tetragonal MgNbPt₂ (110) surface (P4/mmm, tetragonal), 10.1 Å film / DFT-HSE06 / work function Φ 4.40 eV
trigonal MgCd₅STe₅ (P3m1, trigonal) / DFT-r2SCAN / lattice constant a 4.538 Å / c-axis lattice parameter 22.30 Å
orthorhombic SrPbZr₂Se₆ (Pmn2₁, orthorhombic) / DFT-HSE06 (remark: doubtful: it includes the strain energy of another functional's geometry) / energy relative to the composition-weighted average of SrZrSe₃ and PbZrSe₃ in their Pnma forms 20.20 meV atom⁻¹
CaBSi (P-6m2), (11-20) surface, 10.6 Å film / DFT-PBEsol / γ_surf 1.63 J/m^2
InGaCl6, sheet / DFT-PBEsol (remark: doubtful: the cell and its end members may not have kept one structure) / mixing energy relative to isostructural InCl₃ and GaCl₃ sheets 4.355 meV atom⁻¹
hexagonal LaMn₂Rh₃ (P6/mmm, hexagonal) / DFT-PBEsol / DOS near E_F (about ±0.4 eV) 0.766 states/eV per atom / spin polarization around the Fermi energy 13.90 % / largest local magnetic moment (spin contribution) 3.149 Bohr magnetons
monoclinic ordered Al₀.₅Ga₃.₅C₃ (Pm, monoclinic) / r²SCAN0 / onset energy of strong light absorption (abs. coeff. 10/μm) 4.030 eV / reflectance at 589 nm 24.12 % / refractive index at a wavelength of 589 nm 2.931 / absorption index k at 589 nm 0.000 / refractive index at a wavelength of 193 nm 3.162 / absorption index k at 193 nm 2.537
TiIr2In (P4/mmm), (110) surface, 6.3 Å film / mBEEF (remark: doubtful: it includes the strain energy of another functional's geometry) / γ_surf 1.96 J/m^2
lithium niobate-type magnesium titanate, tin dopant on a magnesium site (SnMg), 1 in 8 / DFT-HSE06 / calculated width of the largest electronic gap close to E_F 3.107 eV / calculated occupied-unoccupied gap 1.893 eV [lab value: undoped MgTiO3 (R-3): band gap 3.7 eV (298 K)]
trigonal TaMo₂ (P3̄m1, trigonal), neutral tantalum vacancy (VTa), 36-atom cell, Mo-rich / DFT-r2SCAN / E_f 4.18 eV
trigonal RbFeS₂O₈ (P3̄, trigonal), nitrogen dopant on an oxygen site (NO) (4-fold site), 1 in 24 / DFT-HSE06 (remark: not the ground state; doubtful) / calculated width of the largest electronic gap close to E_F 1.694 eV
tetragonal K₂MgGeS₄ (100) surface (I4̄2m, tetragonal), 7.6 Å film / DFT-HSE06 / electron affinity (EA) 2.80 eV